DFT results

Within transition-state theory on rev-vdW-DF2//r2SCAN+rVV10, H2 adsorbed on a full inhibitor layer of 1-octanethiol (bound by OctSH + OH* → C8H17S* + H2O; 4.5 per nm²) on a-Al₂O₃ with a surface OH coverage of 7.2 per nm² (1.11 nm² surface unit cell, gas-phase pressure of 10 Pa) (remark: r2SCAN+rVV10 missed its lab check on layers' densities and losses; one patch of a glass that a learned potential made; the slab has a lower form) is found to have a log10 of the equilibrium fractional coverage by the intact molecule, ignoring reactions (250 °C) of -9.3. Within HSE06-D3(BJ)//r2SCAN+rVV10, the reaction MoCl5 → MoCl4* + Cl* at a full inhibitor layer of butanethiol (bound by BuSH + F* → C4H9S* + HF; 4.2 per nm²), less one molecule per cell, on F-terminated amorphous HfO₂ (6.7 F nm⁻²) (supercell area of 1.19 nm²) (remark: not checked against measurements; one patch of a glass that a learned potential made; the slab has a lower form) is found to have a transition-state energy (relative to the separated reactants) of 0.06 eV, an activation barrier (from the adsorbed state) of 1.27 eV and a shift of the transition-state energy by the inhibitor (inhibited less uninhibited surface, each at its best site) of 2.03 eV.